Simulation summary

formula & symmetry & system & theory & quadrupole coupling eQVzz/h of ²⁷Al [MHz] & net spin on the atom (in its Voronoi cell) [electrons] \\
\hline
wurtzite AlN & P63mc & S on N's site next to Zr on Al's site, charge 0, spin 1, about C3v symmetry, nucleus: Al with 4 N at 1.89 to 1.92 Å, 4.38 Å from the atom with the most spin & r2SCAN on HSE06 geometries & 3.28 & 0.010 \\
α-Al2O3 & #167 & nearest-neighbor Mg_Al–Si_Al pair, charge +1, spin 1/2, about C1 symmetry, nucleus: Al with 6 O at 1.83 to 2.05 Å, 2.05 Å from the atom with the most spin & DD-PBE0 on HSE06 geometries & 3.66 & -0.005 \\